Relaxed structures from a DFT study of these cases:
- the reaction Al* + CH3CN(g) → Al(CH3CN)* at a top Al atom (originally bonded to 6 F) on α-AlF3(01-12) at its sixfold site
- the reaction Al(CH3CN)* + 3 F* → Al vacancy + AlF3(CH3CN)(g) at a top Al atom (originally bonded to 6 F) on α-AlF3(01-12) at its sixfold site
- the reaction Al* + 3 F* → Al vacancy + AlF3(g) at a top Al atom (originally bonded to 6 F) on α-AlF3(01-12) at its sixfold site
- the reaction Al* + 3 F* + CH3CN(g) → Al vacancy + AlF3(CH3CN)(g) at a top Al atom (originally bonded to 6 F) on α-AlF3(01-12) at its sixfold site
- the vacancy left by removing a top Al atom (originally bonded to 6 F) and 3 F on α-AlF3(01-12) at its sixfold site
- the etch reaction AlF3(s) + CH3CN(g) → AlF3(CH3CN)(g) of bulk AlF3 (R-3c)
- a top Al atom (originally bonded to 6 F) carrying 1 CH3CN on α-AlF3(01-12) at its sixfold site

They can include metastable forms and reference structures, such as a clean host or a free molecule. Learned potentials proposed many of the starting structures, and made any amorphous part.

A slab (Al48C2F144H3N), relaxed in r2SCAN+rVV10 with the first 56 atoms held:
198
Lattice="13.872 0 0 0.5614 13.8607 0 0 0 30" pbc="T T F"
F 6.68 0.451 6
F 13.616 0.451 6.001
F 3.353 3.916 6
F 10.285 3.914 6.001
F 6.958 7.379 6.001
F 13.898 7.383 6
F 3.633 10.847 6
F 10.57 10.849 6
F 1.965 0.369 7.363
F 8.901 0.369 7.363
F 3.991 1.794 7.396
F 10.927 1.794 7.397
F 5.574 3.834 7.363
F 12.509 3.834 7.362
F 0.663 5.26 7.395
F 7.6 5.259 7.396
F 2.246 7.3 7.363
F 9.181 7.299 7.362
F 4.272 8.725 7.396
F 11.207 8.725 7.395
F 5.854 10.765 7.363
F 12.791 10.765 7.363
F 0.944 12.19 7.396
F 7.88 12.19 7.396
Al 0.153 0.141 7.579
Al 7.089 0.141 7.579
Al 3.762 3.606 7.579
Al 10.697 3.606 7.58
Al 0.434 7.072 7.579
Al 7.37 7.071 7.579
Al 4.042 10.536 7.579
Al 10.978 10.537 7.579
Al 3.605 0.18 7.966
Al 10.541 0.18 7.967
Al 0.277 3.646 7.966
Al 7.214 3.645 7.967
Al 3.886 7.111 7.966
Al 10.822 7.111 7.965
Al 0.559 10.576 7.966
Al 7.494 10.576 7.966
F 6.93 1.913 8.076
F 13.866 1.913 8.076
F 2.002 3.298 8.083
F 8.938 3.297 8.086
F 3.603 5.378 8.076
F 10.539 5.378 8.075
F 5.611 6.763 8.085
F 12.546 6.763 8.082
F 7.211 8.843 8.075
F 14.147 8.843 8.077
F 2.283 10.227 8.084
F 9.219 10.228 8.083
F 3.883 12.308 8.076
F 10.819 12.308 8.077
F 5.891 13.693 8.084
F 12.827 13.693 8.084
F 4.139 3.345 9.427
F 11.084 3.334 9.417
F 0.811 6.805 9.424
F 7.749 6.8 9.417
F 4.415 10.27 9.423
F 11.359 10.261 9.42
F 1.099 13.735 9.416
F 8.008 13.762 9.471
F 3.313 0.608 9.618
F 10.226 0.619 9.606
F 6.899 4.044 9.621
F 13.837 4.074 9.615
F 3.568 7.534 9.615
F 10.508 7.537 9.614
F 7.182 10.986 9.616
F 14.114 11 9.615
F 12.401 0.605 10.843
F 0.667 2.024 10.883
F 2.129 4.074 10.88
F 9.068 4.053 10.864
F 4.272 5.487 10.887
F 11.212 5.479 10.875
F 5.733 7.532 10.876
F 12.672 7.528 10.875
F 0.943 8.95 10.886
F 7.883 8.932 10.872
F 2.404 10.996 10.879
F 9.349 10.979 10.875
F 4.552 12.413 10.883
F 11.511 12.404 10.854
F 5.466 0.603 10.96
F 7.61 2.01 10.964
Al 0.274 0.281 11.128
Al 3.883 3.745 11.145
Al 10.817 3.737 11.125
Al 0.551 7.211 11.138
Al 7.486 7.203 11.132
Al 4.161 10.676 11.14
Al 11.096 10.672 11.133
Al 7.219 0.264 11.251
Al 10.689 0.273 11.317
Al 0.419 3.753 11.348
Al 10.957 7.21 11.345
Al 0.693 10.681 11.35
Al 3.746 0.284 11.359
Al 7.352 3.741 11.359
Al 4.021 7.216 11.35
Al 7.631 10.66 11.356
F 10.45 2.036 11.619
F 3.481 2.053 11.613
F 5.595 3.432 11.629
F 12.536 3.427 11.613
F 7.097 5.51 11.589
F 14.035 5.514 11.618
F 2.265 6.89 11.614
F 9.207 6.881 11.607
F 3.764 8.976 11.611
F 10.716 8.973 11.621
F 5.872 10.338 11.608
F 12.813 10.353 11.615
F 7.385 12.406 11.624
F 14.313 12.445 11.612
F 2.542 13.823 11.598
F 9.528 13.783 11.609
F 13.821 0.747 12.869
F 3.573 4.219 12.884
F 10.5 4.206 12.86
F 7.176 7.637 12.877
F 14.108 7.674 12.878
F 3.84 11.133 12.877
F 10.792 11.159 12.872
F 6.998 0.646 12.991
F 11.725 13.847 13.024
F 4.069 0.003 13.072
F 0.815 3.489 13.072
F 7.755 3.571 13.078
F 11.354 6.931 13.064
F 4.406 6.951 13.073
F 8.025 10.326 13.059
F 1.071 10.411 13.075
F 9.157 0.665 14.318
F 8.178 12.453 14.314
F 2.102 0.645 14.429
F 4.247 2.166 14.408
F 11.252 2.15 14.439
F 12.667 4.126 14.377
F 2.384 7.586 14.408
F 9.334 7.56 14.39
F 4.525 9.081 14.432
F 11.481 9.078 14.394
F 5.995 11.023 14.397
F 12.929 11.038 14.428
F 1.189 12.55 14.41
Al 0.376 0.426 14.511
Al 3.974 3.891 14.534
Al 10.931 3.902 14.494
F 5.716 4.151 14.506
F 0.934 5.622 14.453
F 7.875 5.615 14.528
Al 0.646 7.362 14.526
Al 7.584 7.352 14.53
Al 4.257 10.825 14.527
Al 11.187 10.817 14.518
Al 7.379 0.33 14.792
Al 10.835 0.387 14.788
Al 3.89 0.401 14.912
Al 7.489 3.843 14.921
Al 0.55 3.871 14.908
Al 4.147 7.34 14.912
Al 11.089 7.341 14.895
Al 0.828 10.801 14.913
Al 7.768 10.805 14.898
F 5.619 0.06 15.026
F 7.158 2.113 15.009
F 12.607 0.114 15.12
F 0.224 2.071 15.112
F 9.331 3.541 15.107
F 2.34 3.571 15.121
F 3.818 5.545 15.124
F 10.797 5.533 15.128
F 5.946 7.033 15.1
F 12.89 7.036 15.098
F 0.513 9.004 15.141
F 7.473 8.984 15.13
F 2.618 10.493 15.098
F 9.588 10.485 15.121
F 4.101 12.455 15.144
F 11.089 12.486 15.139
F 7.794 0.096 16.411
F 3.564 0.84 16.488
F 0.195 4.241 16.494
F 3.842 7.733 16.501
F 10.795 7.749 16.481
F 7.447 11.138 16.491
F 0.523 11.233 16.494
N 10.488 0.918 16.614
F 7.313 4.154 16.563
C 9.755 1.287 17.42
H 8.273 2.605 17.957
C 8.862 1.799 18.411
H 8.188 0.995 18.709
H 9.425 2.18 19.264
